Task: estimate the r2SCAN+rVV10 result for NH<sub>3</sub> on the Co(0001) surface covered by one monolayer of H occupying fcc threefold hollows (coverage 1.19 × 10¹⁴ cm⁻², molecular state).
Answer: deformation energy of the substrate 0.39 eV, deformation energy of the adsorbate 0.01 eV, adsorbate-slab interaction energy, excluding deformation energies -0.62 eV, nonlocal dispersion contribution to the adsorption energy -0.15 eV, change in zero-point energy upon adsorption 0.09 eV and harmonic wavenumber of the highest-frequency adsorbate mode 3577 cm⁻¹

Q: What does r2SCAN+rVV10 give for BF<sub>3</sub> bound to hydroxylated bixbyite-phase Y<sub>2</sub>O<sub>3</sub>(111), areal density of bridging OH 3.1/nm² (coverage 0.52 × 10¹⁴ cm⁻², molecular state)?
A: The deformation energy of the substrate is 0.56 eV, the deformation energy of the adsorbate is 2.49 eV, the adsorbate-slab interaction energy, excluding deformation energies is -6.15 eV, the nonlocal dispersion contribution to the adsorption energy is -0.23 eV, the change in zero-point energy upon adsorption is 0.02 eV and the harmonic wavenumber of the highest-frequency adsorbate mode is 1164 cm⁻¹.

Q: What does r2SCAN+rVV10 give for the NO<sub>2</sub> adsorption complex on clean Cu(111) (coverage 1.14 × 10¹⁴ cm⁻², molecular state)?
A: The deformation energy of the substrate is 0.06 eV, the deformation energy of the adsorbate is 0.54 eV, the adsorbate-slab interaction energy, excluding deformation energies is -2.39 eV, the nonlocal dispersion contribution to the adsorption energy is -0.20 eV, the change in zero-point energy upon adsorption is 0.04 eV and the harmonic wavenumber of the highest-frequency adsorbate mode is 1252 cm⁻¹.

Task: estimate the r2SCAN+rVV10 result for SiMe3(OEt) adsorbed on bare TiN(100) (coverage 0.86 × 10¹⁴ cm⁻², molecular state).
Answer: deformation energy of the substrate 0.07 eV, deformation energy of the adsorbate 0.15 eV, adsorbate-slab interaction energy, excluding deformation energies -1.28 eV and nonlocal dispersion contribution to the adsorption energy -0.60 eV

Q: What does r2SCAN+rVV10 give for the GeCl<sub>4</sub>/NiAl(110) adsorption system with a bare substrate (coverage 1.08 × 10¹⁴ cm⁻², molecular state) (remark: at best metastable, as a reacted form is lower in r2SCAN+rVV10)?
A: The deformation energy of the substrate is 0.00 eV, the deformation energy of the adsorbate is 0.00 eV, the adsorbate-slab interaction energy, excluding deformation energies is -0.40 eV, the nonlocal dispersion contribution to the adsorption energy is -0.30 eV, the change in zero-point energy upon adsorption is 0.00 eV and the harmonic wavenumber of the highest-frequency adsorbate mode is 450 cm⁻¹.

Q: What does r2SCAN+rVV10 give for RuCp2 adsorbed on Si(100)-(2×1), with one Cl on each dimer atom (coverage 0.85 × 10¹⁴ cm⁻², molecular state)?
A: The deformation energy of the substrate is 0.00 eV, the deformation energy of the adsorbate is 0.00 eV, the adsorbate-slab interaction energy, excluding deformation energies is -0.54 eV and the nonlocal dispersion contribution to the adsorption energy is -0.38 eV.

Q: What does r2SCAN+rVV10 give for TiCl4 adsorbed on bare hexagonal La2O3(0001) (coverage 0.83 per nm², intact)?
A: The deformation energy of the substrate is 1.45 eV, the deformation energy of the adsorbate is 2.64 eV, the adsorbate-slab interaction energy, excluding deformation energies is -6.91 eV, the nonlocal dispersion contribution to the adsorption energy is -0.52 eV, the change in zero-point energy upon adsorption is 0.03 eV and the harmonic wavenumber of the highest-frequency adsorbate mode is 804 cm⁻¹.

Q: What does r2SCAN+rVV10 give for EtOH adsorbed on hydroxylated anatase TiO2(001), with 4.7 terminal OH per nm² (coverage 0.78 × 10¹⁴ cm⁻², molecular state) (remark: the real surface's reconstruction is left out)?
A: The deformation energy of the substrate is 0.46 eV, the deformation energy of the adsorbate is 0.05 eV, the adsorbate-slab interaction energy, excluding deformation energies is -1.38 eV and the nonlocal dispersion contribution to the adsorption energy is -0.25 eV.

Task: estimate the r2SCAN+rVV10 result for CHF<sub>3</sub> on Cl-terminated Si<sub>0.5</sub>Ge<sub>0.5</sub>(100)-(2×1), with one Cl per dimer atom (coverage 0.82 × 10¹⁴ cm⁻², molecular state) (remark: one random arrangement of the alloy).
Answer: deformation energy of the substrate 0.00 eV, deformation energy of the adsorbate 0.00 eV, adsorbate-slab interaction energy, excluding deformation energies -0.20 eV, nonlocal dispersion contribution to the adsorption energy -0.12 eV, change in zero-point energy upon adsorption 0.02 eV and harmonic wavenumber of the highest-frequency adsorbate mode 3110 cm⁻¹

Q: What does r2SCAN+rVV10 give for SiMe4 adsorbed on amorphous SiO2 with 4.1 OH per nm² (coverage 0.69 × 10¹⁴ cm⁻², molecular state) (remark: one small patch, and a learned potential made the glass; the surface is metastable, as it has a lower form)?
A: The deformation energy of the substrate is 0.02 eV, the deformation energy of the adsorbate is 0.04 eV, the adsorbate-slab interaction energy, excluding deformation energies is -0.69 eV and the nonlocal dispersion contribution to the adsorption energy is -0.40 eV.

Q: What does r2SCAN+rVV10 give for Hf(OEt)4 adsorbed on Ru(0001), with a quarter layer of O in hcp hollows (2×2) (coverage 0.57 per nm², intact)?
A: The deformation energy of the substrate is 0.37 eV, the deformation energy of the adsorbate is 1.86 eV, the adsorbate-slab interaction energy, excluding deformation energies is -5.47 eV and the nonlocal dispersion contribution to the adsorption energy is -1.36 eV.

Q: What does r2SCAN+rVV10 give for hexafluoroacetylacetone (enol) adsorbed on hydroxylated monoclinic ZrO2(-111), with 4.5 bridging OH per nm² (coverage 0.75 per nm², intact) (remark: at best metastable, as a reacted form is lower in r2SCAN+rVV10; a bond of the surface opens)?
A: The deformation energy of the substrate is 1.60 eV, the deformation energy of the adsorbate is 1.75 eV, the adsorbate-slab interaction energy, excluding deformation energies is -4.99 eV and the nonlocal dispersion contribution to the adsorption energy is -0.57 eV.